First-principles data

crystal	case	theory	remark	position of the +2/+1 charge transition level relative to the valence-band maximum of 4H-SiC [eV]
a regular C-C bond with added H and OH near the interface of SiO2 on the polar faces of 4H-SiC (model 4)	1.1 Å into the 4H-SiC from interface 1, the Si face, (0001), of 4H-SiC against SiO2	DFT-r2SCAN	one site in one model; a lower structure may be missing; the defect moves or rebonds away from this site; a nearby site is lower; a lower state of another sort isn't counted; its depth differs with its charge; the same calculation in HSE06 missed its lab check	0.54